gaseous PMe2(NHMe), name: dimethyl(methylamino)phosphine / G0W0@ωB97X-D3(BJ)//ωB97X-D3(BJ) (remark: not checked against measurements) / binding energy of occupied level 12 (counted from the highest, with levels of like energy grouped) 22.1 eV / binding energy of occupied level 13 (counted from the highest, with levels of like energy grouped) 23.5 eV / binding energy of occupied level 14 (counted from the highest, with levels of like energy grouped) 27.6 eV